Calculations on tetragonal NaNiP(001) surface (P4/nmm) (NM calculation) with r2SCAN+rVV10 yield a surface formation energy of 0.4 J/m2.

Calculations on rock-salt zirconium monosulfide(100) surface (Fm$\bar{3}$m) with r2SCAN+rVV10 yield a surface formation energy of 0.5 J/m2.

With r2SCAN+rVV10, we obtain for cubic YbGeTe$_2$(100) surface (Fd$\bar{3}$m) a surface formation energy of 0.5 J/m2.

Calculations on the (100) surface of Li2CdPb (F-43m) with r²SCAN yield a surface formation energy of 0.5 J/m2.